First-principles data

SiGe₄C (P3m1, No. 156), +2.25% uniaxial strain along [1-100] by r2SCAN → volume 19.0 Å³ per atom
GaGd₃O (Pm3̄m, No. 221), -3.6% uniaxial strain along [001] by HSE12s (remark: not the ground state) → calculated band gap 0.00 eV
GaInAlBSb₂As₂ (Pm, No. 6) by r2SCAN → volume 24.5 Å³ per atom
Zr₂N (I4₁/amd, No. 141), +4.5% biaxial strain in the (001) plane, other dimensions held by r2SCAN → mean distance to the nearest neighbour 2.228 Å, shortest distance from N to its first shell of neighbours 2.228 Å, longest distance from N to its first shell of neighbours 2.370 Å